Calculated properties

gaseous AlH2(NHMe), name: dihydrido(methylamido)aluminium by binary-encounter-Bethe (BEB) theory on G0W0 levels//ωB97X-D3(BJ) (remark: not checked against measurements) -> total electron-impact ionization cross section at 70 eV 9.62 Å², total electron-impact ionization cross section at 100 eV 9.15 Å², total electron-impact ionization cross section at 200 eV 7.03 Å², total electron-impact ionization cross section at 500 eV 4.02 Å², total electron-impact ionization cross section at 1000 eV 2.41 Å²
RhSi (P2_13, no. 198), B20 structure, uniaxial tension along [100] by DFT-r2SCAN -> transverse strain (perpendicular to the load and to [010], at 1% tensile strain) -0.3 %, transverse strain (perpendicular to the load and to [010], at 2.5% tensile strain) -0.8 %, transverse strain (perpendicular to the load and to [010], at 3.8% tensile strain) -1.2 %, transverse strain (perpendicular to the load and to [010], at 4.4% tensile strain) -1.4 %, transverse strain (perpendicular to the load and to [010], at 5% tensile strain) -1.6 %, transverse strain (perpendicular to the load and to [010], at 5.4% tensile strain) -1.7 %
oxygen vacancy near the a-SiO2/a-InGaZnO4 interface (model 2), 3.2 Å from interface 1 on the amorphous InGaZnO4 side by DFT-r2SCAN (remark: one site in one model; one charge is only metastable; the defect moves or rebonds away from this site; an unsure charge correction; a lower structure may be missing; the same calculation in HSE06 missed its lab check) -> transition level above valence band of amorphous InGaZnO4 (+2/+1) 3.34 eV
amorphous Ta3N5 with one added La atom, q = +3, cell-to-cell mean by r²SCAN+rVV10 on r²SCAN geometries (remark: not checked against measurements; a learned potential made the glass; a lower path may be missing) -> barrier to migrate 10 Å from its lowest site 6.52 eV
monoclinic HfO2 (P21/c), Ba on Hf's site next to F on O's site, on the O site with 3 Hf neighbours at a mean 2.08 Å, net spin 1 μB at charge +2 and 0 μB at charge +1 by DFT-HSE06 (remark: the host itself traps this carrier about as well) -> transition level above valence band (+2/+1) 0.53 eV, transition level below conduction band (+2/+1) 5.19 eV
gas-phase silylation Co(EtCp)2 + SiH4 → Co(EtCp)(SiH3) + EtCpH, EtCpH: 1-ethylcyclopentadiene by ωB97X-D3(BJ) -> reaction entropy at 298 K and 1 bar 82.8 J/(mol K), zero-point contribution to the reaction enthalpy 4.8 kJ/mol
titanium substituted on a Si site at the CSL interface between C54-type TiSi2(001) and N-terminated wurtzite AlN(000-1), antisite density one per 0.79 nm², 4:9 coincidence cell, 0.1° rotation, AlN strained by 2.5% and 1.9%, cell setting with a shortest and c longest by DFT-r2SCAN (remark: this method missed its lab check; an idealized interface, with no sites tried inside the AlN; the conductor would break within itself first; the fracture surfaces are metastable) -> Rice-Wang change in the work of separation per antisite atom (negative if embrittling) (antisite atom on the TiSi2 fracture surface) 0.46 eV, change in the work of separation per area (antisite atom on the TiSi2 fracture surface) 0.09 J/m²
amorphous indium-gallium oxide (1:2 In:Ga), O atom (bonded to 1 In and 3 Ga; 3.17 Å from the defect) at an O vacancy holding one H (charge +1; as H on metal; the missing O was bonded to 2 Ga; nearest metals Ga at 1.8 Å, Ga at 2.0 Å, Ga at 2.7 Å, In at 3.3 Å and In at 3.6 Å) by DFT-r2SCAN (remark: not checked against measurements; a learned potential made the glass; without the cell's charged background, about 0.2 eV higher per unit of positive charge; with the core hole its sign may differ) -> initial-state O 1s binding-energy shift (relative to its element's mean in the defect-free film) 0.90 eV, initial-state O 1s binding-energy shift (relative to the same atom without the defect) 0.19 eV
reaction of F⁻ with SiH3-SiH3 in water breaking the Si-Si bond (cluster model of Si), 4 extra explicit H2O, [etchant] = 1 M, associative pathway by LC-ωPBE-D3(BJ)/SMD//B3LYP-D4 (remark: this method missed its lab check; no saddle was found, so a constrained structure stands in for it) -> Gibbs energy of the second transition state relative to the separated reactants (Si-Si breaks, 25 °C) 99.1 kJ/mol, Gibbs energy of the third transition state relative to the separated reactants (Si-O forms, 25 °C) 104.7 kJ/mol
formation of CoHBr(CO)2(NO) from Co(CO)2(NO) and HBr by gas-phase oxidative addition by ωB97M-V//ωB97X-D3(BJ) (remark: this method missed its lab check on activation energies; spin-contaminated) -> activation enthalpy at 298 K (from separated reactants, singlet path) -8.7 kJ/mol
gas-phase dissociative ionization e⁻ + ZrF2(NMe2) → ZrF2 + NMe2⁺ (rearranged) + 2 e⁻ by CCSD(T)//ωB97X-D3(BJ) (remark: not checked against measurements; a ground state's spin is unsure) -> thermochemical threshold energy at 0 K 10.00 eV
perovskite BaTiO3 supercell of 8 formula units with 2 Ti replaced by In and 1 O removed, zero-stress geometry in P1, lowest-energy atomic arrangement found, axes chosen so that a_pc ≤ b_pc ≤ c_pc by DFT-PBEsol (remark: not checked against measurements; includes local shifts around the defects) -> mean polar displacement of Ti along a 0.099 Å, mean polar displacement of Ti along b 0.098 Å, mean polar displacement of Ti along c 0.041 Å
Ag at the coincidence interface of Mo(110) with Si-terminated 3C-SiC(111), substituting on the most compressed Mo site, one solute atom per 0.84 nm², matched at 6:5 surface cells, rotated by 19.5°, SiC strained by 2.3% and 0.2% by DFT-r2SCAN (remark: not checked against measurements; an idealized interface, with no sites tried inside the SiC) -> segregation energy from a substitutional site in bulk Mo (negative if bound) -0.14 eV
reaction Cu(P(CH3)3)(Cp)* + O* → Cu(P(CH3)3)* + cyclo[CH(O)CHCHCHCH]* on Cu(111) by r²SCAN+rVV10//rev-vdW-DF2 (remark: this method puts whole depositions too far uphill) -> reaction energy (each species adsorbed separately) 0.50 eV
rhombohedral perovskite AlLaO3, Si at an interstitial site, most stable configuration on the diffusion path by DFT-PBEsol (remark: rough, as the host's stress is far from linear; depends on the cell's size; a rival form or path lies close; not checked against measurements) -> lowest principal value of the elastic dipole (positive if it expands the crystal) (charge +4, Fermi level at the valence band top) 15.2 eV, middle principal value of the elastic dipole (positive if it expands the crystal) (charge +4, Fermi level at the valence band top) 28.3 eV, highest principal value of the elastic dipole (positive if it expands the crystal) (charge +4, Fermi level at the valence band top) 54.7 eV
C (Fd-3m), N on C's site next to a vacancy of C, charge 0, spin 1/2, about Cs symmetry, nucleus: C with 4 C at 1.53 to 1.55 Å, 4.41 Å from the atom with the most spin by r²SCAN on HSE06 geometries (remark: may be spin-contaminated) -> net spin on the atom (in its Voronoi cell) -0.034 electrons